Simulation summary

| crystal | space group | system | measured | theory | remark | result |
|---|---|---|---|---|---|---|
| ordered Sr0.5Ca0.5Br2 | R-3m | - | - | GGA-PBE | - | calculated largest energy gap near the Fermi level 4.012 eV; calculated occupied-unoccupied gap 4.012 eV |
| ordered TaSi0.5Ge0.5 | Pmm2 | - | - | GGA-PBEsol | - | DOS within ~0.4 eV of EF 0.383 states/eV per atom |
| Ga2NAs (11-20) | P3m1 | 5.4 Å thick | - | GGA-PBE | - | IP 5.05 eV |
| ordered Si0.5Ge0.5 | Cmc21 | Li_i×, biaxially strained by +2.4% in the (10-10) plane, cell of 32 atoms | - | PW91 | - | calculated occupied-unoccupied gap 0.000 eV |
| indium monotelluride | P63/mmc | two-dimensional (2D) nanosheet, thickness 1 layer | - | PBE+D3 | - | cleavage energy Ecl 0.26 J/m² |
| ordered Cd0.8Zn0.2S0.6Se0.4 (100) | Imm2 | 8.2 Å thick | - | PET-OMAD-S (machine-learned potential) | - | surface energy 0.36 J/m² |
| InB2N3 | Cmc21 | - | - | GGA-PBEsol | - | average distance from B to its 4 nearest neighbors 1.609 angstrom |
| chlorargyrite (silver chloride) | - | (001) face, 11.2 Å thick | AgCl (Fm-3m): electron affinity 3 eV | LDA | - | EA 5.05 eV |
| arsenopyrite iron arsenic sulfide (010) | - | 5.6 Å thick | - | GGA-PBEsol | doubtful | surface energy 1.45 J/m² |
| Rb2Sn2O3 | R-3m | - | - | HSEsol | - | calculated bandgap energy 1.83 eV |
| 3R-silver gallium oxide (11-20) | - | 7.5 Å thick | bulk AgGaO2 (α, delafossite, R-3m): band gap 2.38 eV | r²SCAN | - | calculated bandgap energy 1.08 eV |
| rock-salt strontium selenide (110) | - | 6.6 Å thick | - | SevenNet-l3i5 (machine-learned potential) | - | surface energy 0.75 J/m² |
| ordered In1.5Ga0.5O3 | R3 | Zn_Ga, site fraction 1/4 | - | GGA-PBE | - | energy of substitution 2.83 eV |
| ordered W0.5Mo0.5Si2 | - | (010) thin film, ~8 Å slab cut parallel to the {001} planes of the tetragonal parent structure | - | GGA-PBEsol | doubtful | DOS within ~0.2 eV of EF 0.496 states/eV per atom |
| GeCrTe3 | - | two-dimensional (2D) nanosheet | - | GGA-PBEsol | - | net magnetization 0.60 μ_B/atom |
| orthorhombic sodium fluoroborate (001) | - | 3.5 Å thick | - | HSE06@PBE | - | calculated bandgap energy 9.64 eV |
| Hf3Se5S | P31m | - | - | PBE+D3(BJ) | doubtful | average electronic part of the relative permittivity 11.96; mean long-wavelength refractive index 3.459 |
| Sb2Se2Te | R3m | - | - | LDA | doubtful: it includes the strain energy of another functional's geometry | formation energy -0.21 eV/atom |
| hexagonal cadmium sulphide | - | - | a = 4.136, c = 6.713 Å (hexagonal), density 4.82 g/cm³ (hexagonal, 298 K) | GGA-PBEsol | - | unit-cell edge length a 4.130 angstrom; c lattice constant 6.721 angstrom; crystallographic density Dx 4.833 g/cc; mean NN distance 2.525 angstrom; separation of the closest pair of atoms 2.525 angstrom |
| Mg3Cd3SeS5 | P31m | - | - | MACE-MPA-0 (machine-learned potential) | - | polycrystalline transverse sound velocity 2.025 km s⁻¹; Debye temperature from elastic constants 231.1 K |
| WMoIrCo2Cu3 | Pm | - | - | r²SCAN | - | DOS within ~0.4 eV of EF 0.822 states/eV per atom; energy relative to the composition-weighted average of WMoIrCo5 and WMoIrCu5 in their Amm2 forms 59.09 meV atom⁻¹ |
| In2GaSb3 | P3m1 | In_Sb× (next to 4 In), 24-atom simulation cell, with respect to the elemental phases | - | MACE-MPA-0 (machine-learned potential) | - | E_f 0.88 eV |
| lithium niobate (001) | C2/c | 19.6 Å thick | LiNbO3 (R3c): electron affinity 1.5 eV | LDA | - | EA 3.58 eV |
| Cs2NaAlCl6 | Fm-3m | V_Cs×, 30-atom simulation cell, with respect to the elemental phases | - | GGA-PBEsol | - | E_f 5.46 eV |